Computed values

| Compound | Space group | System | Theory | avg. NN distance r_NN [Å] | Slab thickness between the outermost nuclei [Å] | min. internuclear distance [Å] |
|---|---|---|---|---|---|---|
| (11-20) TaNbC2 surface | No. 187 | 6.2 Å film | DFT (PBE) | 2.104 | 4.513 | 2.032 |